Calculated properties

Task: estimate the DFT (PBEsol) result for Pt$_6$ZnSb (P4/mmm) (-2.4% biaxial strain parallel to (001)).
Answer: D(E) averaged from about 0.2 eV below to about 0.2 eV above E$_F$ 0.513 states/eV per atom, elastic strain energy 16.98 meV atom⁻¹ and ⟨σ$_∥$⟩ (tension positive) -7.769 GPa

Q: What does DFT-LDA give for Ba$_2$CaNbS$_6$ (C2/m) (at 4 GPa)?
A: The D(E) averaged from about 0.2 eV below to about 0.2 eV above E$_F$ is 0.557 states/eV per atom.

Q: What does r2SCAN meta-GGA give for Mo2Co3Si4 (Imm2) (+3.6% biaxial strain in the (001) plane)?
A: The D(E) averaged from about 0.2 eV below to about 0.2 eV above E$_F$ is 0.713 states/eV per atom and the ⟨σ$_∥$⟩ (tension positive) is 11.31 GPa.

Task: estimate the MS2 result for L12 TaRh$_3$ (Pm-3m).
Answer: D(E) averaged from about 0.2 eV below to about 0.2 eV above E$_F$ 0.430 states/eV per atom and Fermi-surface average of v$_F$ 5.826 10⁵ m/s

Q: What does r2SCAN-L give for Cu$_5$Zn$_4$In (P4/mmm) (-0.8% axial strain in the [110] direction)?
A: The D(E) averaged from about 0.2 eV below to about 0.2 eV above E$_F$ is 0.226 states/eV per atom.

Task: estimate the TPSS result for Ti (P6/mmm) (+0.5% uniaxial strain along [0001]) (remark: doubtful: the average over energy may be far from the value at the Fermi level itself, and can even change the other way).
Answer: D(E) averaged from about 0.2 eV below to about 0.2 eV above E$_F$ 0.972 states/eV per atom

Task: estimate the DFT (PBEsol) result for Fe4PtNi3 (C2/m).
Answer: D(E) averaged from about 0.2 eV below to about 0.2 eV above E$_F$ 0.647 states/eV per atom, spin polarization near E$_F$ -36.39 % and highest spin moment of any atom 2.641 μ_B

Q: What does DFT (PBEsol) give for TiV$_2$Co (Immm)?
A: The D(E) averaged from about 0.2 eV below to about 0.2 eV above E$_F$ is 0.975 states/eV per atom, the Fermi-surface average of v$_F$ is 2.680 10⁵ m/s, the Voigt–Reuss–Hill shear modulus is 69.43 GPa, the E$_{Hill}$ is 186.3 GPa, the Voigt-Reuss-Hill Poisson ratio ν$_{VRH}$ is 0.342 and the speed of sound (longitudinal, polycrystalline) is 6.531 km s⁻¹.

Q: What does DFT (PBEsol) give for Cr$_2$Co$_3$Sn$_2$ (R3m)?
A: The D(E) averaged from about 0.2 eV below to about 0.2 eV above E$_F$ is 1.054 states/eV per atom, the spin polarization near E$_F$ is 91.35 % and the highest spin moment of any atom is 2.469 μ_B.

Q: What does r2SCAN meta-GGA give for Cu$_2$Co$_2$In$_3$Sn (Pmm2) (lattice fixed to that of Cu$_2$Au$_2$In$_3$Sn) (remark: doubtful)?
A: The D(E) averaged from about 0.2 eV below to about 0.2 eV above E$_F$ is 0.592 states/eV per atom.

Task: estimate the DFT (PBEsol) result for FePd$_2$Pt$_5$ (I4/mmm) (at 1.5 GPa).
Answer: D(E) averaged from about 0.2 eV below to about 0.2 eV above E$_F$ 1.111 states/eV per atom, spin polarization near E$_F$ -9.71 % and highest spin moment of any atom 3.194 μ_B

Q: What does DFT (PBEsol) give for Hf$_5$TeS$_3$ (Cm)?
A: The D(E) averaged from about 0.2 eV below to about 0.2 eV above E$_F$ is 0.484 states/eV per atom.

Task: estimate the DFT (PBEsol) result for Sr3PtIn3Sn2 (P-62m).
Answer: D(E) averaged from about 0.2 eV below to about 0.2 eV above E$_F$ 0.381 states/eV per atom

Task: estimate the MS-PBEl result for Nb2C (P-3m1) (+3.6% shear strain between [1-100] and [11-20]).
Answer: D(E) averaged from about 0.2 eV below to about 0.2 eV above E$_F$ 0.387 states/eV per atom, Fermi-surface average of v$_F$ 3.095 10⁵ m/s, elastic strain energy 7.677 meV atom⁻¹ and shear component of the stress tensor 4.868 GPa

Task: estimate the WC result for D022 vanadium trialuminide (I4/mmm) (+1% biaxial strain parallel to (110)).
Answer: D(E) averaged from about 0.2 eV below to about 0.2 eV above E$_F$ 0.257 states/eV per atom, Fermi-surface average of v$_F$ 1.996 10⁵ m/s, elastic strain energy 3.048 meV atom⁻¹ and ⟨σ$_∥$⟩ (tension positive) 3.122 GPa

Q: What does LDA (VWN) give for Hf$_2$Mn (I4/mmm)?
A: The D(E) averaged from about 0.2 eV below to about 0.2 eV above E$_F$ is 1.502 states/eV per atom and the Fermi-surface average of v$_F$ is 2.423 10⁵ m/s.